{"formula": "HfO2 on Ga-terminated GaAs(001)", "case": "mean line of the regular O atoms inside the amorphous HfO2 in a stack", "xc": "PBEsol on HSE06 geometries", "remark": "one small model of the interface", "standard deviation over atoms of the initial-state O 1s shift [eV]": 0.25}